Task: estimate the HSE06 with spin–orbit coupling result for electron carriers in Ba2YAuO6 (space group Fm-3m, No. 225).
Answer: Seebeck coefficient α for a doping density of 1e+18/cm³ at 300 K -648 μV K⁻¹, Seebeck coefficient α for a doping density of 1e+19/cm³ at 300 K -450 μV K⁻¹, Seebeck coefficient α for a doping density of 1e+20/cm³ at 300 K -252 μV K⁻¹ and Seebeck coefficient α for a doping density of 1e+21/cm³ at 300 K -85 μV K⁻¹

Q: What does r2SCAN with spin–orbit coupling give for electrons in LiCaSb (space group Pnma) (remark: The undoped crystal's own electrons and holes change the coefficient by 10 μV/K or more up to 10¹⁸ per cm³ at 900 K, and the second set's often at heavier doping and lower temperature too. Those values hang on the gap, and on giving electrons and holes the same relaxation time. r2SCAN usually makes a gap too narrow. HSE06 gives these bands a gap of 1.06 eV)?
A: The Seebeck coefficient α for a doping density of 1e+18/cm³ at 300 K is -531 μV K⁻¹, the Seebeck coefficient α for a doping density of 1e+19/cm³ at 300 K is -336 μV K⁻¹, the Seebeck coefficient α for a doping density of 1e+20/cm³ at 300 K is -160 μV K⁻¹ and the Seebeck coefficient α for a doping density of 1e+21/cm³ at 300 K is -47 μV K⁻¹.

Task: estimate the r2SCAN with spin–orbit coupling result for free holes in K2SnAs2S6 (space group P-3, No. 147).
Answer: Seebeck coefficient α for a doping density of 1e+18/cm³ at 300 K 710 μV K⁻¹, Seebeck coefficient α for a doping density of 1e+19/cm³ at 300 K 512 μV K⁻¹, Seebeck coefficient α for a doping density of 1e+20/cm³ at 300 K 314 μV K⁻¹ and Seebeck coefficient α for a doping density of 1e+21/cm³ at 300 K 123 μV K⁻¹

Q: What does r2SCAN with spin–orbit coupling give for electrons in β-TeO2 (space group Pbca)?
A: The Seebeck coefficient α for a doping density of 1e+18/cm³ at 300 K is -424 μV K⁻¹, the Seebeck coefficient α for a doping density of 1e+19/cm³ at 300 K is -232 μV K⁻¹ and the Seebeck coefficient α for a doping density of 1e+20/cm³ at 300 K is -77 μV K⁻¹.

Q: What does r2SCAN with spin–orbit coupling give for electron carriers in Ag2GeTe3 (space group Cc, No. 9) (remark: The undoped crystal's own electrons and holes change the coefficient by 10 μV/K or more up to 10¹⁸ per cm³ at 300 K, up to 10¹⁹ at 600 K and up to 10²⁰ at 900 K, and the second set's often at heavier doping and lower temperature too. Those values hang on the gap, and on giving electrons and holes the same relaxation time. r2SCAN usually makes a gap too narrow. HSE06 gives these bands a gap of 0.27 eV)?
A: The Seebeck coefficient α for a doping density of 1e+18/cm³ at 300 K is -133 μV K⁻¹, the Seebeck coefficient α for a doping density of 1e+19/cm³ at 300 K is -115 μV K⁻¹, the Seebeck coefficient α for a doping density of 1e+20/cm³ at 300 K is -88 μV K⁻¹ and the Seebeck coefficient α for a doping density of 1e+21/cm³ at 300 K is -37 μV K⁻¹.

Task: estimate the HSE06 with spin–orbit coupling result for free holes in AgSb(SO4)2 (space group R-3, No. 148).
Answer: Seebeck coefficient α for a doping density of 1e+18/cm³ at 300 K 801 μV K⁻¹, Seebeck coefficient α for a doping density of 1e+19/cm³ at 300 K 603 μV K⁻¹, Seebeck coefficient α for a doping density of 1e+20/cm³ at 300 K 404 μV K⁻¹ and Seebeck coefficient α for a doping density of 1e+21/cm³ at 300 K 204 μV K⁻¹

Q: What does r2SCAN with spin–orbit coupling give for electron carriers in InGeTe3 (space group R-3, No. 148) (remark: The undoped crystal's own electrons and holes change the coefficient by 10 μV/K or more up to 10¹⁹ per cm³ at 900 K, and the second set's often at heavier doping and lower temperature too. Those values hang on the gap, and on giving electrons and holes the same relaxation time. r2SCAN usually makes a gap too narrow. HSE06 gives these bands a gap of 0.95 eV)?
A: The Seebeck coefficient α for a doping density of 1e+18/cm³ at 300 K is -490 μV K⁻¹, the Seebeck coefficient α for a doping density of 1e+19/cm³ at 300 K is -301 μV K⁻¹, the Seebeck coefficient α for a doping density of 1e+20/cm³ at 300 K is -141 μV K⁻¹ and the Seebeck coefficient α for a doping density of 1e+21/cm³ at 300 K is -31 μV K⁻¹.

Q: What does HSE06 with spin–orbit coupling give for free holes in BaCuSeF (space group P4/nmm, No. 129)?
A: The Seebeck coefficient α for a doping density of 1e+18/cm³ at 300 K is 531 μV K⁻¹, the Seebeck coefficient α for a doping density of 1e+19/cm³ at 300 K is 334 μV K⁻¹, the Seebeck coefficient α for a doping density of 1e+20/cm³ at 300 K is 148 μV K⁻¹ and the Seebeck coefficient α for a doping density of 1e+21/cm³ at 300 K is 54 μV K⁻¹.

Task: estimate the HSE06 with spin–orbit coupling result for electron carriers in LiLa4AuO8 (space group Cmmm, No. 65).
Answer: Seebeck coefficient α for a doping density of 1e+18/cm³ at 300 K -597 μV K⁻¹, Seebeck coefficient α for a doping density of 1e+19/cm³ at 300 K -399 μV K⁻¹, Seebeck coefficient α for a doping density of 1e+20/cm³ at 300 K -201 μV K⁻¹ and Seebeck coefficient α for a doping density of 1e+21/cm³ at 300 K -39 μV K⁻¹

Task: estimate the r2SCAN with spin–orbit coupling result for free holes in rhombohedral AgBiSe2 (remark: The undoped crystal's own electrons and holes change the coefficient by 10 μV/K or more up to 10¹⁸ per cm³ at 300 K, up to 10¹⁹ at 600 K and up to 10²⁰ at 900 K, and the second set's often at heavier doping and lower temperature too. Those values hang on the gap, and on giving electrons and holes the same relaxation time. r2SCAN usually makes a gap too narrow. HSE06 gives these bands a gap of 0.38 eV).
Answer: Seebeck coefficient α for a doping density of 1e+18/cm³ at 300 K 526 μV K⁻¹, Seebeck coefficient α for a doping density of 1e+19/cm³ at 300 K 372 μV K⁻¹, Seebeck coefficient α for a doping density of 1e+20/cm³ at 300 K 196 μV K⁻¹ and Seebeck coefficient α for a doping density of 1e+21/cm³ at 300 K 70 μV K⁻¹

Task: estimate the HSE06 with spin–orbit coupling result for electron carriers in CdP4 (space group P21/c, No. 14).
Answer: Seebeck coefficient α for a doping density of 1e+18/cm³ at 300 K -475 μV K⁻¹, Seebeck coefficient α for a doping density of 1e+19/cm³ at 300 K -281 μV K⁻¹, Seebeck coefficient α for a doping density of 1e+20/cm³ at 300 K -122 μV K⁻¹ and Seebeck coefficient α for a doping density of 1e+21/cm³ at 300 K -33 μV K⁻¹

Q: What does r2SCAN with spin–orbit coupling give for electron carriers in beta-Mg2V2O7 (remark: The electrons are so heavy that they may hop rather than move in bands, which the calculation assumes)?
A: The Seebeck coefficient α for a doping density of 1e+18/cm³ at 300 K is -734 μV K⁻¹, the Seebeck coefficient α for a doping density of 1e+19/cm³ at 300 K is -535 μV K⁻¹, the Seebeck coefficient α for a doping density of 1e+20/cm³ at 300 K is -337 μV K⁻¹ and the Seebeck coefficient α for a doping density of 1e+21/cm³ at 300 K is -141 μV K⁻¹.

Task: estimate the HSE06 with spin–orbit coupling result for electrons in NaBS2 (space group R-3c).
Answer: Seebeck coefficient α for a doping density of 1e+18/cm³ at 300 K -721 μV K⁻¹, Seebeck coefficient α for a doping density of 1e+19/cm³ at 300 K -523 μV K⁻¹, Seebeck coefficient α for a doping density of 1e+20/cm³ at 300 K -324 μV K⁻¹ and Seebeck coefficient α for a doping density of 1e+21/cm³ at 300 K -124 μV K⁻¹

Task: estimate the HSE06 with spin–orbit coupling result for electron carriers in Sr2YTaO6 (space group I4/m, No. 87).
Answer: Seebeck coefficient α for a doping density of 1e+18/cm³ at 300 K -545 μV K⁻¹, Seebeck coefficient α for a doping density of 1e+19/cm³ at 300 K -352 μV K⁻¹, Seebeck coefficient α for a doping density of 1e+20/cm³ at 300 K -191 μV K⁻¹ and Seebeck coefficient α for a doping density of 1e+21/cm³ at 300 K -73 μV K⁻¹

Q: What does r2SCAN with spin–orbit coupling give for free holes in SrGa2SiO6 (space group C2/c, No. 15)?
A: The Seebeck coefficient α for a doping density of 1e+18/cm³ at 300 K is 618 μV K⁻¹, the Seebeck coefficient α for a doping density of 1e+19/cm³ at 300 K is 421 μV K⁻¹, the Seebeck coefficient α for a doping density of 1e+20/cm³ at 300 K is 229 μV K⁻¹ and the Seebeck coefficient α for a doping density of 1e+21/cm³ at 300 K is 80 μV K⁻¹.

Task: estimate the r2SCAN with spin–orbit coupling result for electron carriers in stannite Cu2ZnGeS4 (space group I-42m, No. 121) (remark: The undoped crystal's own electrons and holes change the coefficient by 10 μV/K or more up to 10¹⁸ per cm³ at 900 K, and the second set's often at heavier doping and lower temperature too. Those values hang on the gap, and on giving electrons and holes the same relaxation time. r2SCAN usually makes a gap too narrow. HSE06 gives these bands a gap of 1.64 eV).
Answer: Seebeck coefficient α for a doping density of 1e+18/cm³ at 300 K -280 μV K⁻¹, Seebeck coefficient α for a doping density of 1e+19/cm³ at 300 K -119 μV K⁻¹, Seebeck coefficient α for a doping density of 1e+20/cm³ at 300 K -76 μV K⁻¹ and Seebeck coefficient α for a doping density of 1e+21/cm³ at 300 K -27 μV K⁻¹

Task: estimate the HSE06 with spin–orbit coupling result for holes in SrTiO3 (space group P4mm).
Answer: Seebeck coefficient α for a doping density of 1e+18/cm³ at 300 K 669 μV K⁻¹, Seebeck coefficient α for a doping density of 1e+19/cm³ at 300 K 472 μV K⁻¹, Seebeck coefficient α for a doping density of 1e+20/cm³ at 300 K 286 μV K⁻¹ and Seebeck coefficient α for a doping density of 1e+21/cm³ at 300 K 136 μV K⁻¹

Q: What does HSE06 with spin–orbit coupling give for electron carriers in Zn4SeS3 (space group R3m, No. 160)?
A: The Seebeck coefficient α for a doping density of 1e+18/cm³ at 300 K is -279 μV K⁻¹, the Seebeck coefficient α for a doping density of 1e+19/cm³ at 300 K is -111 μV K⁻¹ and the Seebeck coefficient α for a doping density of 1e+20/cm³ at 300 K is -28 μV K⁻¹.

Task: estimate the HSE06 with spin–orbit coupling result for holes in Ga2Al2As2O9 (space group Pbam).
Answer: Seebeck coefficient α for a doping density of 1e+18/cm³ at 300 K 747 μV K⁻¹, Seebeck coefficient α for a doping density of 1e+19/cm³ at 300 K 549 μV K⁻¹, Seebeck coefficient α for a doping density of 1e+20/cm³ at 300 K 354 μV K⁻¹ and Seebeck coefficient α for a doping density of 1e+21/cm³ at 300 K 179 μV K⁻¹

Q: What does r2SCAN with spin–orbit coupling give for electron carriers in CaBi2O6 (space group P-31m, No. 162)?
A: The Seebeck coefficient α for a doping density of 1e+18/cm³ at 300 K is -371 μV K⁻¹, the Seebeck coefficient α for a doping density of 1e+19/cm³ at 300 K is -184 μV K⁻¹ and the Seebeck coefficient α for a doping density of 1e+20/cm³ at 300 K is -56 μV K⁻¹.

Task: estimate the r2SCAN with spin–orbit coupling result for electron carriers in K4I2O9 (space group P63/mmc, No. 194).
Answer: Seebeck coefficient α for a doping density of 1e+18/cm³ at 300 K -451 μV K⁻¹, Seebeck coefficient α for a doping density of 1e+19/cm³ at 300 K -256 μV K⁻¹, Seebeck coefficient α for a doping density of 1e+20/cm³ at 300 K -92 μV K⁻¹ and Seebeck coefficient α for a doping density of 1e+21/cm³ at 300 K -20 μV K⁻¹

Task: estimate the r2SCAN with spin–orbit coupling result for free holes in K2CuAs (space group Cmcm, No. 63) (remark: The undoped crystal's own electrons and holes change the coefficient by 10 μV/K or more up to 10¹⁸ per cm³ at 900 K, and the second set's often at heavier doping and lower temperature too. Those values hang on the gap, and on giving electrons and holes the same relaxation time. r2SCAN usually makes a gap too narrow. HSE06 gives these bands a gap of 1.87 eV).
Answer: Seebeck coefficient α for a doping density of 1e+18/cm³ at 300 K 636 μV K⁻¹, Seebeck coefficient α for a doping density of 1e+19/cm³ at 300 K 440 μV K⁻¹, Seebeck coefficient α for a doping density of 1e+20/cm³ at 300 K 256 μV K⁻¹ and Seebeck coefficient α for a doping density of 1e+21/cm³ at 300 K 119 μV K⁻¹

Q: What does HSE06 with spin–orbit coupling give for free holes in C2H2BrN3Zn (space group P21/c, No. 14) (remark: The holes are so heavy that they may hop rather than move in bands, which the calculation assumes)?
A: The Seebeck coefficient α for a doping density of 1e+18/cm³ at 300 K is 759 μV K⁻¹, the Seebeck coefficient α for a doping density of 1e+19/cm³ at 300 K is 560 μV K⁻¹, the Seebeck coefficient α for a doping density of 1e+20/cm³ at 300 K is 362 μV K⁻¹ and the Seebeck coefficient α for a doping density of 1e+21/cm³ at 300 K is 163 μV K⁻¹.

Q: What does r2SCAN with spin–orbit coupling give for electron carriers in BaH2 (space group Pnma, No. 62)?
A: The Seebeck coefficient α for a doping density of 1e+18/cm³ at 300 K is -558 μV K⁻¹, the Seebeck coefficient α for a doping density of 1e+19/cm³ at 300 K is -361 μV K⁻¹, the Seebeck coefficient α for a doping density of 1e+20/cm³ at 300 K is -176 μV K⁻¹ and the Seebeck coefficient α for a doping density of 1e+21/cm³ at 300 K is -52 μV K⁻¹.